At the r2SCAN+rVV10 level, the reaction O-H* + Ru(PhEt)(Et-chd) → O-Ru(PhEt)(Et-chd·H)* (Ru(PhEt)(Et-chd) = (1-ethyl-1,4-cyclohexadiene)(ethylbenzene)ruthenium) at a full inhibitor layer of trimethoxy(propyl)silane (bound by Si(nPr)(OMe)3 + H* → SiC5H13O2* + CH4O; 2.8 per nm²) on amorphous SiO2 surface bearing 4.1 OH groups per nm² (1.45 nm² cell) (remark: not checked against measurements; a structure isn't fully relaxed; from a constrained structure, not a true saddle; one patch of a glass that a learned potential made; the slab has a lower form) shows a saddle-point energy relative to the isolated reactants of 5.41 eV and an E_TS(inhibited) − E_TS(uninhibited), each at its best site of 6.21 eV. According to r2SCAN with semicore states, an O atom (bonded to 1 In and 3 Zn at 1.93 to 2.16 Å) in a-InGaZnO4 (cooling rate 3 K/ps) (defect-free, quenched sample 4) (remark: such values missed their lab check; a learned potential made the glass; the sign means little, as η is near 1) has a ¹⁷O quadrupolar coupling constant C_Q of -2.41 MHz.